| compound | space group | method | interband ε2 (3 eV) | interband ε2 (5 eV) |
|---|---|---|---|---|
| Zr2Hf5Sc | Fmm2 | r²SCAN | 18 | 6.5 |
| BiIrSb | P21/c | r²SCAN | 23 | 10 |